DFT results

## SbSeO, freestanding sheet
r2SCAN results
ionization potential: 5.0 eV

## NaBGeO4 (space group I-4), (100) surface, 9.6 Å film
r2SCAN results
ionization potential: 6.6 eV

## tetragonal AgCu2Al4 (space group I4mm, tetragonal)
EAM (force field) results
remark: without LO-TO splitting
highest zone-center phonon: 281 cm-1

## orthorhombic RbLi2F3(100) slab (space group Immm, orthorhombic), 7.7 Å thick layer
HISS results
electron affinity: 0.7 eV

## tetragonal Ca2NiAuN (space group P4/mmm, tetragonal), neutral gold on the nickel site, calculated in a cell of 30 atoms
r2SCAN results
density of states within about 0.4 eV of the Fermi level: 0.472 states/eV per atom

## Pd2Cu3Ga8 (space group Cmmm)
optPBE-vdW results
remark: doubtful: it includes the strain energy of another functional's geometry
formation energy: -0.2 eV/atom

## orthorhombic Zr2SSe3 (space group Pmn21, orthorhombic), freestanding sheet, number of layers: 1
rev-vdW-DF2 results
electron affinity: 5.4 eV

## rhombohedral MgBi2Te4 (space group R-3m, rhombohedral), freestanding sheet, 2-layer
HSE06+D3 results
cleavage energy: 0.2 J/m2